DFT results

compound & space group & theory & electronic DOS at the Fermi energy [per eV per atom] \\
\hline
Sc2Fe & I4/mmm & r2SCAN & 0.28 \\
YbSe2 & P4/nmm & r2SCAN & 1.48 \\
LiScPtAl & F-43m & r2SCAN & 0.72 \\
CaSbAs & Cmcm, No. 63 & r2SCAN+rVV10 & 0.32 \\
Zr3Ru4Zn & R-3m, No. 166 & r2SCAN & 0.38 \\
LaY2Si4 & Immm, No. 71 & r2SCAN & 0.35 \\
CaCuAu4Ga2 & R-3m & r2SCAN & 0.32 \\
Ti2Ta4Si3C3 & C2/c, No. 15 & r2SCAN & 0.45 \\
Ca3Sn4 & Immm, No. 71 & r2SCAN & 0.38 \\
Cu3PtO6 & P1, No. 1 & r2SCAN+U & 0.15 \\
Sc2HfZr & R3m, No. 160 & r2SCAN & 1.22 \\
Zr8CO3 & C2/m, No. 12 & r2SCAN & 0.59 \\
Ni2IrTe6 & P-31m, No. 162 & r2SCAN+rVV10 & 0.37 \\
CaFe6Al6 & Immm, No. 71 & r2SCAN & 0.45 \\
La2Pd3Al9 & Cmcm, No. 63 & r2SCAN & 0.41 \\
HfPt5Sb & P4/mmm, No. 123 & r2SCAN & 0.43 \\
BiSnSe & R3m & r2SCAN+rVV10 & 0.10 \\
Hf2PdAg3 & P4mm, No. 99 & r2SCAN & 0.26 \\
NbWMo2 & Fm-3m & r2SCAN & 0.49 \\
ScMn5Al7 & Imm2, No. 44 & r2SCAN & 0.52 \\
Bi6SbO12 & R-3 & r2SCAN & 0.49 \\
W3O6(P2O7) & P21/m, No. 11 & r2SCAN+U & 0.021 \\
CrRh5Pt2 & I4/mmm, No. 139 & r2SCAN & 0.94 \\
Y8P3NSe4 & R-3m & r2SCAN & 0.31 \\
La2ZnGa7 & P-4m2, No. 115 & r2SCAN & 0.27 \\
niobium carbide & P63/mmc, No. 194 & r2SCAN & 0.37 \\
VGa2Al & I-4m2, No. 119 & r2SCAN & 0.15 \\
Ti2CoIr9 & P4/mmm & r2SCAN & 0.66 \\
ZrAuAl2 & Cmcm, No. 63 & r2SCAN & 0.58 \\
CaZnBi2 & P4/nmm, No. 129 & r2SCAN+rVV10 & 0.17 \\
Ca2CuZn & P4/mmm, No. 123 & r2SCAN & 0.72 \\
HfPt5Zn4 & P4/mmm, No. 123 & r2SCAN & 0.39 \\